An O atom (bonded to 2 In, 1 Ga and 1 Zn; 3.44 Å from the defect) at interstitial H (charge +1; as a hydroxyl; nearest metals Ga at 2.3 Å, Zn at 2.6 Å, In at 2.8 Å, In at 2.9 Å and In at 3.0 Å) in InGaZnO4 (amorphous) was studied in r²SCAN (remark: such values missed their lab check; a learned potential made the glass; includes a lasting rearrangement of the glass; the sign means little, as η is near 1), where its ¹⁷O C_Q equals 3.14 MHz and its electric field gradient asymmetry parameter equals 0.91.